## MgCdZnSe3 (R3m), on the lattice of MgCdZnS3
evGW0@PBEsol results
calculated energy band gap: 2.66 eV

## Ba₂LaO₆Ru (R-3, No. 148), -1% uniaxial strain along [0001]
r²SCAN results
remark: not the ground state
magnetic moment per atom: 0.30 Bohr magnetons per atom

## LiO₆Sc₂Ta (P2₁/c, No. 14)
r²SCAN results
remark: doubtful: two programs disagree under PBEsol
hole eff. mass (directional harmonic avg.): 3.796 m_e

## FrScTe₂ (P6₃/mmc, No. 194)
PET-MAD-S 1.6 (machine-learned potential) results
E_f: -1.44 eV per atom

## BaEuGe₆Ir₂ (Amm2, No. 38)
HSE results
volume: 20.5 Å³ per atom

## O₄SbSc (Cmmm, No. 65)
r²SCAN results
calculated direct gap Eg,dir: 2.253 eV

## HgSnCl6 (R-3)
AM05 results
calculated energy band gap: 1.36 eV

## MnRu₃V₂ (P4/mmm, No. 123)
r²SCAN results
remark: not the ground state
electronic density of states near the Fermi level (within about 0.4 eV): 0.674 states/eV per atom
spin polarisation near the Fermi level: 20.81 %
largest atomic spin magnetic moment: 3.977 Bohr magnetons